Computed values

We ran r²SCAN ΔSCF on r²SCAN+rVV10 geometries on an O atom (bonded to C and Si; one of 2 alike) of intact adsorbed (3-aminopropyl)triethoxysilane on a-Al2O3 with OH coverage of 7.2 nm⁻² (coverage 0.45 per nm²) (remark: not checked against measurements; one small patch, and a learned potential made the glass; the surface is metastable, as it has a lower form) and found that its core-level O 1s binding-energy shift (relative to O bonded to C and Si in gaseous APTES) is 0.00 eV, its initial-state part of the O 1s shift (relative to O bonded to C and Si in gaseous APTES) is 0.69 eV and its final-state (screening) part of the O 1s shift (relative to O bonded to C and Si in gaseous APTES) is -0.69 eV.
When an O atom (in C2H3O2, which has no bond to the surface; bonded to C; accepting 2 H bonds from N; one of 2 alike) of reacted acetic acid (split into C2H3O2 (with no bond to the surface) and H (on N)) on NH2/NH3-terminated GaN(0001) (3:1, one adsorbate on each top Ga atom) (coverage 0.95 per nm²) is calculated with r²SCAN ΔSCF on r²SCAN+rVV10 geometries (remark: not checked against measurements; the slab has an unscreened polarization field; other products may be lower), the O 1s XPS chemical shift referenced to the O atom bonded to C in the free AcOH molecule is -3.45 eV, the initial-state contribution to the oxygen 1s chemical shift from oxygen bonded to carbon in AcOH vapour is -1.74 eV and the final-state effect on the O 1s core-electron binding energy shift from O bonded to C in gaseous AcOH is -1.71 eV.
When an O atom (bonded to 3 Al at 1.83 to 1.87 Å; 2.4 Å from the defect's centre; 4.7 Å into the amorphous Al2O3 from the interface) at an O vacancy (charge +2; 3.7 Å into the amorphous Al2O3 from the interface) in a stack of non-crystalline Al2O3 layer over a non-crystalline SiO2 underlayer is calculated with r²SCAN ΔSCF on HSE06 geometries (remark: atoms' shifts narrowly missed their lab check; one small model of the interface; includes a wider rearrangement of the stack), the O 1s binding energy shift relative to the average inside the defect-free amorphous Al2O3 is 0.60 eV.
We ran HSE06 ΔSCF on an O atom (bonded to 2 Si at 1.62 Å with an angle of 128°; 3.1 Å from the defect's centre; 2.1 Å into the amorphous SiO2 from the interface) at an N dangling bond (backed by two Si) with O in place of the N (charge 0; 0.1 Å into the amorphous SiO2 from the interface) in a stack of nitridated SiO2 on Si0.75Ge0.25(110) strained to Si (remark: atoms' shifts narrowly missed their lab check; one small model of the interface) and found that its O 1s binding energy shift relative to the average inside the defect-free amorphous SiO2 is -0.31 eV.
When an O atom (neighbours Zn at 2.04 Å (which has 5 O), In at 2.07 Å (4 O), In at 2.12 Å (5 O), Zn at 2.14 Å (5 O); 2.73 Å from the defect) at an O vacancy (charge 0; the missing O was bonded to 2 In and 1 Zn; nearest metals In at 1.7 Å, In at 2.2 Å, Zn at 2.4 Å, In at 3.0 Å and In at 3.1 Å) in amorphous In-Ga-Zn-O (In:Ga:Zn = 2:1:3) is calculated with LAK ΔSCF on r²SCAN geometries (remark: not checked against measurements; a learned potential made the glass), the ΔE_B(O 1s) with respect to the pristine-film O average is -0.19 eV.
We ran HSE06 ΔSCF on an O atom (bonded to 1 H at 1.05 Å, 1 Ga at 1.87 Å and 1 In at 2.14 Å; bonded to the added H; 5.9 Å into the amorphous In3GaZn2O8 from the interface) at interstitial H (charge +1; 6.2 Å into the amorphous In3GaZn2O8 from the interface) in a stack of non-crystalline HfO2 layer over a non-crystalline In3GaZn2O8 underlayer (remark: atoms' shifts narrowly missed their lab check; one small model of the interface) and found that its O 1s binding energy shift relative to the average inside the defect-free amorphous In3GaZn2O8 is 1.37 eV.
When an O atom (in a molecule with no bond to the surface; bonded to H and C; accepting an H bond from N, donating an H bond to N) of intact adsorbed tBuCOOH on Si3N4(0001) (β phase, NH2: 6.0 nm⁻², NH: 6.0 nm⁻²) (coverage 0.67 per nm²) is calculated with HSE06 ΔSCF on r²SCAN+rVV10 geometries (remark: not checked against measurements), the core-level O 1s binding-energy shift (relative to O bonded to H and C in gaseous tBuCOOH) is -3.23 eV.
When an O atom (bonded to 2 Hf at 2.06 to 2.59 Å and 2 Zr at 2.07 to 2.15 Å; 2.8 Å from the defect's centre; 2.9 Å into the orthorhombic Hf0.5Zr0.5O2 from the interface) at an O vacancy (charge +1; spin moment 1 μB; 4.5 Å into the orthorhombic Hf0.5Zr0.5O2 from the interface) in a stack of Hf0.5Zr0.5O2 (orthorhombic, (100) orientation) on SiO2 (amorphous) is calculated with r²SCAN ΔSCF on HSE06 geometries (remark: atoms' shifts narrowly missed their lab check; one small model of the interface; the alloy is an ordered stand-in; the mean of any spin-split line), the O 1s core-level shift relative to the same atom in the defect-free structure is 0.21 eV.
When an O atom (neighbours Ga at 1.76 Å (which has 4 O), Ga at 1.77 Å (4 O); 3.58 Å from the defect) at an O vacancy (charge +2; the missing O was bonded to 3 Ga and 1 Zn; nearest metals Ga at 2.4 Å, Ga at 2.4 Å, Ga at 2.5 Å, Zn at 2.7 Å and Zn at 3.0 Å) in a-GaZnO (Ga:Zn = 2:1) is calculated with r²SCAN ΔSCF (remark: not checked against measurements; a learned potential made the glass; includes a lasting rearrangement of the glass; without the cell's charged background, about 0.2 eV higher per unit of positive charge), the ΔE_B(O 1s) with respect to the pristine-film O average is -0.62 eV.
We ran LAK ΔSCF on r²SCAN geometries on an O atom (bonded to 2 Hf at 2.08 to 2.10 Å and 2 Mo at 2.15 to 2.23 Å; 2.9 Å from the defect's centre; 1.8 Å into the monoclinic HfO2(010) from the electrode's outer plane) at N on O's site (1.4 Å outside the electrode's outer plane) in a stack of monoclinic HfO2(010) between Mo(110) electrodes (remark: atoms' shifts narrowly missed their lab check; one small model of the interface; the shift's zero is unsure by a few tenths of an eV) and found that its O 1s XPS chemical shift relative to the average binding energy 3–5.5 Å from the metal electrode in defect-free monoclinic HfO2(010) is -0.34 eV.
We ran PBEsol ΔSCF on r²SCAN geometries on an In-on-Ga substitution neighboring a Hf-on-Ga substitution in β-gallia (charge +1, on the Ga site with 6 O at 1.94 to 2.07 Å, atom: O with 2 Ga at 1.88 to 2.12 Å, 1 Hf at 2.15 Å and 1 In at 2.19 Å, 2.1 Å from the defect) (remark: such values missed their lab check) and found that its oxygen 1s core-electron binding energy minus its value at the same site in the defect-free lattice is 0.38 eV and its ΔE_B(O 1s) relative to the perfect-crystal O site average is 0.49 eV.
We ran r²SCAN ΔSCF on an O atom (neighbours Ga at 1.90 Å (which has 4 O), Zn at 1.99 Å (4 O), Zn at 2.07 Å (4 O), Zn at 2.10 Å (4 O); 2.2 Å from the defect) at an O vacancy (charge +2; the missing O was bonded to 2 Ga and 1 Zn; nearest metals Ga at 2.0 Å, Zn at 2.5 Å, Zn at 3.1 Å, Ga at 3.2 Å and Zn at 3.4 Å) in amorphous In-Ga-Zn-O (In:Ga:Zn = 1:3:6) (remark: not checked against measurements; a learned potential made the glass; includes a lasting rearrangement of the glass; without the cell's charged background, about 0.2 eV higher per unit of positive charge) and found that its ΔE_B(O 1s) with respect to the pristine-film O average is 0.93 eV.
We ran HSE06 ΔSCF on r²SCAN geometries on an O atom (neighbours Zn at 2.02 Å (which has 4 O), Zn at 2.08 Å (4 O), In at 2.13 Å (5 O), In at 2.44 Å (6 O), In at 2.45 Å (5 O); 2.45 Å from the defect) at interstitial H (charge -1; as H on metal; nearest metals In at 1.9 Å, In at 1.9 Å, Zn at 2.3 Å, In at 2.7 Å and Ga at 3.3 Å) in amorphous In-Ga-Zn oxide (In:Ga:Zn = 3:2:1) (remark: not checked against measurements; a learned potential made the glass; usually not the lowest form at this charge; without the cell's charged background, about 0.2 eV higher per unit of positive charge) and found that its ΔE_B(O 1s) with respect to the pristine-film O average is -0.46 eV.
We ran r²SCAN ΔSCF on an O atom (of a hydroxyl; neighbours Ga at 1.90 Å (which has 3 O), Ga at 1.97 Å (5 O); H at 0.968 Å; 0.97 Å from the defect) at interstitial H (charge -1; as a hydroxyl; nearest metals Ga at 2.4 Å, Ga at 2.5 Å, Zn at 2.8 Å, Ga at 2.9 Å and Ga at 3.0 Å) in amorphous Ga-Zn oxide (Ga:Zn = 5:1) (remark: a learned potential made the glass; metals trap two of the electrons; includes a lasting rearrangement of the glass; without the cell's charged background, about 0.2 eV higher per unit of positive charge) and found that its ΔE_B(O 1s) with respect to the pristine-film O average is 0.88 eV.
When an O atom (neighbours In at 2.15 Å (which has 6 O), In at 2.16 Å (5 O), In at 2.19 Å (5 O), In at 2.33 Å (4 O); 2.47 Å from the defect) at an O vacancy holding two H (charge 0; as two H on metals; the missing O was bonded to 4 In; nearest metals In at 2.0 Å, In at 2.2 Å, In at 2.3 Å, In at 2.4 Å and In at 3.3 Å) in amorphous In2O3 is calculated with HSE06 ΔSCF on r²SCAN geometries (remark: not checked against measurements; a learned potential made the glass), the ΔE_B(O 1s) with respect to the pristine-film O average is -0.01 eV.
We ran HSE06 ΔSCF on an O atom (bonded to 4 Hf at 2.05 to 2.37 Å; 2.3 Å from the defect's centre; 2.4 Å into the amorphous HfO2 from the interface) at interstitial H (charge -1; 3.5 Å into the amorphous HfO2 from the interface) in a stack of amorphous HfO2 on amorphous Al2O3 (remark: atoms' shifts narrowly missed their lab check; one small model of the interface; includes a wider rearrangement of the stack) and found that its O 1s binding energy shift relative to the average inside the defect-free amorphous HfO2 is 0.16 eV.
When an O atom (bonded to 2 Hf at 2.01 to 2.02 Å and 1 Ti at 2.11 Å; 2.9 Å from the defect's centre; 2.1 Å into the monoclinic HfO2(001) from the electrode's outer plane) at interstitial B (0.6 Å outside the electrode's outer plane) in a stack of m-HfO2(001) between two Ti3AlC(001) contacts is calculated with PBEsol ΔSCF on r²SCAN geometries (remark: atoms' shifts narrowly missed their lab check; one small model of the interface; the stack's own moments are left out; the shift's zero is unsure by a few tenths of an eV), the O 1s XPS chemical shift relative to the average binding energy 3–5.5 Å from the metal electrode in defect-free monoclinic HfO2(001) is -0.96 eV, the initial-state O 1s binding-energy shift with respect to the mean peak position 3–5.5 Å from the metal in monoclinic HfO2(001) without the defect is -0.56 eV and the final-state term of ΔE_B(O 1s) relative to the mean E_B at 3–5.5 Å from the metal in defect-free monoclinic HfO2(001) is -0.40 eV.
When an O atom (neighbours Ga at 1.83 Å (which has 3 O), Ga at 1.87 Å (4 O), In at 2.22 Å (5 O); 2.12 Å from the defect) at an O vacancy holding one H (charge +1; as H on metal; the missing O was bonded to 1 In and 2 Ga; nearest metals Ga at 1.6 Å, Ga at 2.0 Å, In at 2.5 Å, Ga at 3.3 Å and Ga at 3.6 Å) in a-InGaO (In:Ga = 1:5) is calculated with LAK ΔSCF on r²SCAN geometries (remark: not checked against measurements; a learned potential made the glass; without the cell's charged background, about 0.2 eV higher per unit of positive charge), the ΔE_B(O 1s) with respect to the pristine-film O average is 0.29 eV.
When an O atom (bonded to 3 In at 2.08 to 2.19 Å; 3.0 Å from the defect's centre; 3.1 Å into the amorphous In2O3 from the interface) at an In vacancy with added 3 H (charge +2; 3.5 Å into the amorphous In2O3 from the interface) in a stack of non-crystalline HfO2 layer over a non-crystalline In2O3 underlayer is calculated with r²SCAN ΔSCF on HSE06 geometries (remark: atoms' shifts narrowly missed their lab check; one small model of the interface; includes a wider rearrangement of the stack), the O 1s binding energy shift relative to the average inside the defect-free amorphous In2O3 is -0.55 eV.
When an O atom (bonded to 2 Si at 1.62 to 1.66 Å with an angle of 118°; 5.2 Å from the defect's centre; 1.2 Å into the amorphous SiO2 from the interface) at an O vacancy (charge -1; spin moment 1 μB; 2.5 Å into the monoclinic HfO2 from the interface) in a stack of (001)-oriented monoclinic HfO2 on amorphous SiO2 is calculated with r²SCAN ΔSCF on HSE06 geometries (remark: atoms' shifts narrowly missed their lab check; one small model of the interface; the mean of any spin-split line), the O 1s core-level shift relative to the same atom in the defect-free structure is -0.26 eV.
We ran LAK ΔSCF on r²SCAN geometries on an O atom (neighbours Ga at 1.87 Å (which has 4 O), Zn at 1.89 Å (3 O), Zn at 1.99 Å (4 O), Zn at 2.37 Å (4 O); 2.66 Å from the defect) at an O vacancy (charge +2; the missing O was bonded to 1 Ga and 2 Zn; nearest metals Zn at 2.2 Å, Zn at 2.3 Å, Ga at 2.7 Å, Ga at 3.1 Å and Zn at 3.3 Å) in a-GaZnO (Ga:Zn = 1:5) (remark: not checked against measurements; a learned potential made the glass; includes a lasting rearrangement of the glass; without the cell's charged background, about 0.2 eV higher per unit of positive charge) and found that its ΔE_B(O 1s) with respect to the pristine-film O average is 0.59 eV.
We ran r²SCAN ΔSCF on an O atom (neighbours Ga at 1.87 Å (which has 5 O), Ga at 2.11 Å (3 O), In at 2.23 Å (6 O), In at 2.30 Å (5 O); 2.84 Å from the defect) at an O vacancy holding one H (charge -1; as H on metal; the missing O was bonded to 3 In and 1 Ga; nearest metals Ga at 1.9 Å, In at 2.4 Å, In at 2.6 Å, In at 2.7 Å and In at 3.1 Å) in a-InGaO (In:Ga = 1:1) (remark: not checked against measurements; a learned potential made the glass; it may ionize in a larger cell; metals trap two of the electrons, and in HSE06 such forms are almost never as stable as charge +1; includes a lasting rearrangement of the glass; without the cell's charged background, about 0.2 eV higher per unit of positive charge) and found that its ΔE_B(O 1s) with respect to the pristine-film O average is 0.32 eV.
We ran HSE06 ΔSCF on r²SCAN geometries on an O atom (of a hydroxyl; neighbours In at 2.19 Å (which has 6 O), In at 2.24 Å (6 O), In at 2.48 Å (6 O); H at 0.979 Å; 0.98 Å from the defect) at interstitial H (charge +1; as a hydroxyl; nearest metals In at 2.5 Å, In at 2.7 Å, In at 2.9 Å, In at 3.0 Å and In at 3.1 Å) in a-InGaO (In:Ga = 3:1) (remark: a learned potential made the glass; without the cell's charged background, about 0.2 eV higher per unit of positive charge) and found that its ΔE_B(O 1s) with respect to the pristine-film O average is 1.77 eV.
We ran PBEsol ΔSCF on r²SCAN+rVV10 geometries on an O atom (in Cl2MoO2; bonded to Mo, and to 2 Si of the surface) of reacted MoO2Cl2 (split into Cl2MoO (on O) and O (on Si)) on Si(111) with OH chemisorbed on all top-layer Si atoms, one per atom (coverage 0.87 per nm²) (remark: not checked against measurements; an idealized termination; other products may be lower) and found that its O 1s XPS chemical shift referenced to the O atom bonded to Mo in the free MoO2Cl2 molecule is -2.36 eV.
When an O atom (neighbours Ga at 1.79 Å (which has 4 O), In at 2.11 Å (5 O), In at 2.14 Å (6 O); 3.22 Å from the defect) at an O vacancy with one H 2.5 Å away (charge -1; as H on metal; the missing O was bonded to 2 Ga and 1 Zn; the metals nearest to the vacant site are Ga at 1.4 Å, Zn at 1.6 Å, Ga at 2.9 Å, Ga at 3.4 Å and Zn at 3.4 Å) in amorphous In-Ga-Zn-O (In:Ga:Zn = 2:3:1) is calculated with HSE06 ΔSCF on r²SCAN geometries (remark: not checked against measurements; a learned potential made the glass; metals trap two of the electrons, and in HSE06 such forms are almost never as stable as charge +1; without the cell's charged background, about 0.2 eV higher per unit of positive charge), the ΔE_B(O 1s) with respect to the pristine-film O average is -0.11 eV.
When an O atom (bonded to 2 Si at 1.61 to 1.62 Å with an angle of 130°; 4.6 Å from the defect's centre; 1.6 Å into the amorphous SiO2 from the interface) at an O vacancy (charge 0; 0.2 Å into the amorphous SiO2 from the interface) in a stack of SiO2-on-Si3N4 structure is calculated with PBEsol ΔSCF on HSE06 geometries (remark: atoms' shifts narrowly missed their lab check; one small model of the interface), the O 1s binding energy shift relative to the average inside the defect-free amorphous SiO2 is -0.39 eV, the O 1s core-level shift in the initial-state approximation, relative to the average for atoms inside the amorphous SiO2 in the absence of the defect is -0.04 eV and the final-state shift ΔE_FS(O 1s) vs. the mean line inside a-SiO2 without the defect is -0.35 eV.
We ran PBEsol ΔSCF on r²SCAN+rVV10 geometries on an O atom (bonded to H and O, and to Zr of the surface; donating an H bond to O) of intact adsorbed H2O2 on bare (-111) surface of monoclinic ZrO2 (coverage 0.75 per nm²) (remark: not checked against measurements; at best metastable, as a reacted form is lower; less sure, as electrons probably drifted into a level that the hole pulls down) and found that its O 1s core-level shift (CLS) referenced to the O with H and O as bonded neighbors in isolated gas-phase H2O2 is -2.42 eV.
When an O atom (of a hydroxyl; neighbours Zn at 2.04 Å (which has 5 O), In at 2.23 Å (5 O), In at 2.36 Å (6 O); H at 0.992 Å; 0.99 Å from the defect) at interstitial H (charge +1; as a hydroxyl; nearest metals Zn at 2.4 Å, In at 2.6 Å, Zn at 2.7 Å, In at 2.7 Å and In at 2.8 Å) in a-InZnO (In:Zn = 5:1) is calculated with LAK ΔSCF on r²SCAN geometries (remark: a learned potential made the glass; without the cell's charged background, about 0.2 eV higher per unit of positive charge), the ΔE_B(O 1s) with respect to the pristine-film O average is 1.71 eV.
When an O atom (bonded to 1 Ge at 1.73 Å and 1 Hf at 2.00 Å with an angle of 171°; 3.7 Å from the defect's centre; 0.8 Å into the amorphous HfO2 from the interface) at a Ge dangling bond (backed by three Ge) (charge -1; 0.2 Å into the Ge from the interface) in a stack of HfO2 on Ge(001) is calculated with HSE06 ΔSCF (remark: atoms' shifts narrowly missed their lab check; one small model of the interface), the O 1s core-level shift relative to the same atom in the defect-free structure is -0.34 eV.
We ran HSE06 ΔSCF on an O atom (bonded to 2 Al at 1.82 to 1.83 Å and 1 Ga at 1.95 Å; 2.5 Å from the defect's centre; 1.0 Å into the amorphous Al2O3 from the interface at the Ga face (0001) of Al0.25Ga0.75N) at an O vacancy (charge +1; spin moment 1 μB; 3.0 Å into the amorphous Al2O3 from the interface at the Ga face (0001) of Al0.25Ga0.75N) in a stack of Al0.25Ga0.75N(0001)–Al2O3 interface structure (remark: atoms' shifts narrowly missed their lab check; one small model of the interface; the glass has partly ordered; the mean of any spin-split line) and found that its O 1s binding energy shift relative to the average inside the defect-free amorphous Al2O3 is -0.12 eV.
We ran r²SCAN ΔSCF on an O atom (bonded to 2 Si at 1.62 Å and 1 La at 2.91 Å; bonded to the added La; 3.8 Å into the amorphous SiO2 from the electrode's outer plane) at La on Mo's site (1.6 Å into the amorphous SiO2 from the electrode's outer plane) in a stack of amorphous SiO2 between Mo(110) electrodes with 1.8 more O per nm² (remark: atoms' shifts narrowly missed their lab check; one small model of the interface; the stack has a lower, rebuilt form; includes a wider rearrangement of the stack; atoms move off their sites) and found that its O 1s core-level shift relative to the same atom in the defect-free structure is 0.66 eV.
We ran PBEsol ΔSCF on r²SCAN+rVV10 geometries on an O atom (bonded to H and S) of intact adsorbed MeSO3H on bare W(110) (coverage 0.88 per nm²) (remark: not checked against measurements; at best metastable, as a reacted form is lower) and found that its core-level O 1s binding-energy shift (relative to O bonded to H and S in gaseous MeSO3H, after adding the adsorbate-free surface's work function) is -2.17 eV.